(2×1) Si(100) with H on every dimer atom, one each, etch step (*Si)2(*SiH)SiH + H2O(g) → (*Si)(*SiH)SiH(OH) + *SiH (H2O breaking the Si-Si back bond), surface unit cell of 1.18 nm² by transition-state theory on HSE06-D3(BJ)//r2SCAN+rVV10 (remark: r2SCAN+rVV10 missed its lab check on barriers) -> base-10 logarithm of the forward rate per unoccupied site in s⁻¹, from the gas at 1 Torr, 25 °C -20.2, base-10 logarithm of the forward rate per unoccupied site in s⁻¹, from the gas at 1 Torr, 250 °C -10.5, base-10 logarithm of the forward rate per unoccupied site in s⁻¹, from the gas at 1 Torr, 600 °C -5.2, log10 of the unimolecular rate constant in s⁻¹ at 25 °C, adsorbed state to transition state -14.2, log10 of the unimolecular rate constant in s⁻¹ at 250 °C, adsorbed state to transition state -3.5
amorphous SiO2 with 4.1×10¹⁴ OH/cm², reaction O-H* + Si2Cl6 → O-Si(SiCl3)Cl2* + HCl (first ligand exchange; SiCl3 = trichlorosilyl), surface cell area 1.45 nm² by transition-state theory on RPBE//r2SCAN+rVV10 (remark: r2SCAN+rVV10 missed its lab check on barriers; one patch of a glass that a learned potential made) -> log10 of the rate in s⁻¹ per unoccupied site for gas-phase reactant at 1 Torr crossing the barrier at 100 °C -20.9, log10 of the rate in s⁻¹ per unoccupied site for gas-phase reactant at 1 Torr crossing the barrier at 200 °C -16.7, log10 of the rate in s⁻¹ per unoccupied site for gas-phase reactant at 1 Torr crossing the barrier at 300 °C -13.9, log10 of the rate in s⁻¹ per unoccupied site for gas-phase reactant at 1 Torr crossing the barrier at 400 °C -11.9